Task: estimate the r2SCAN+U result for CsPuSnI6 (P312, No. 149).
Answer: number of 5p electrons per cesium atom in filled states 6.0, normalized first moment of the occupied Cs 5p projected density of states about the VBM -7.90 eV, number of 6d electrons per plutonium atom in filled states 2.0, number of 5f electrons per plutonium atom in filled states 5.3, normalized first moment of the occupied Pu 5f projected density of states about the VBM -1.03 eV and number of 5s electrons per tin atom in filled states 2.0

Task: estimate the r2SCAN+rVV10 result for La3MnGaSe7 (P6_3, No. 173).
Answer: number of 5d electrons per lanthanum atom in filled states 1.8, number of 4f electrons per lanthanum atom in filled states 0.2, normalized first moment of the occupied La 4f projected density of states about the VBM -1.51 eV, number of 3d electrons per manganese atom in filled states 5.3, normalized first moment of the occupied Mn 3d projected density of states about the VBM -2.80 eV and number of 4s electrons per gallium atom in filled states 1.0